First-principles data

compound & symmetry & method & result \\
\hline
Ca5Ag2Ga & I4/mcm & r²SCAN & nearest neighbours (Ag–Ag) 2.76 Å; nearest neighbours (Ca–Ag) 3.15 Å; nearest neighbours (Ca–Ga) 3.32 Å \\
Hf8ON2 & No. 12 & r²SCAN & colour CIELAB (L*) 74; colour CIELAB (a*) 0.00; colour CIELAB (b*) 2; colour CIELAB (C*) 2 \\